{"compound": "GeSe₃", "space_group": "P2₁/m, monoclinic", "method": "rev-vdW-DF2", "mean atomic volume [A^3/atom]": 24.7}
{"compound": "V₃Mo₁₃", "space_group": "Amm2, orthorhombic", "method": "PET-MAD-S 1.6 (machine-learned potential)", "mean atomic volume [A^3/atom]": 15.2}
{"compound": "CaAt2", "space_group": "P-3m1", "system": "+2% biaxial strain in the (0001) plane", "method": "r2SCAN+D3(BJ)", "mean atomic volume [A^3/atom]": 44.6}
{"compound": "Hf₃TaBi₂As₂", "space_group": "P3m1, trigonal", "method": "HSEsol", "mean atomic volume [A^3/atom]": 21.2}
{"compound": "SrRu2Sn2", "space_group": "I4/mmm", "method": "TM", "mean atomic volume [A^3/atom]": 22.5}
{"compound": "Hg₄AgAl₃", "space_group": "P4/mmm, tetragonal", "method": "PET-MAD-S 1.6 (machine-learned potential)", "mean atomic volume [A^3/atom]": 19.6}
{"compound": "C₈O₄Te₂", "space_group": "Pnnm, orthorhombic", "system": "ε_biax = +2% in the (001) plane", "method": "HSE06+D3", "mean atomic volume [A^3/atom]": 17.5}
{"compound": "Sr₃Ga₃Ge₂TaO₁₄", "space_group": "P321, trigonal", "method": "HSE06", "mean atomic volume [A^3/atom]": 13.7}